1. tetragonal NiIn4 intermetallic (space group No. 139): PET-OMat-S (machine-learned potential) (remark: without LO-TO splitting) highest-frequency Γ mode without LO–TO splitting 145 cm-1
2. tetragonal ordered Mg1.5Cd0.5Ag (space group No. 123): DFT-PBEsol atomic volume 18.6 Å³ per atom
3. trigonal V2TeSe6 (space group No. 162), on the lattice of Sn2TeSe6: BEEF-vdW net spin moment 0.22 μ_B/atom
4. tetragonal BaAgAl6 intermetallic (space group No. 123): WC atomic volume 21.3 Å³ per atom
5. orthorhombic aluminum gallium sulfide AlGaS3 (space group No. 25), on the lattice of AlGaSe3: DFT-HSE06 theoretical min. direct gap 2.594 eV, direction-averaged hole mass mh (harmonic mean) 1.279 m0
6. trigonal ZnAsP (space group No. 156): DFT-PBEsol wavenumber of the lowest-lying optical phonon at the Brillouin zone centre (negative if imaginary) 122.6 cm-1
7. hexagonal Hf4Si2GeZn (space group No. 187): PBEsol+SOC theoretical band-gap energy 0.00 eV
8. tetragonal ruthenium titanium tantalum oxide RuTiTaO6 (space group No. 102), -0.5% biaxial strain in the (001) plane: PET-OMat-S (machine-learned potential) strain energy 0.568 meV atom⁻¹, average in-plane normal stress (+ tensile, − compressive) -1.615 GPa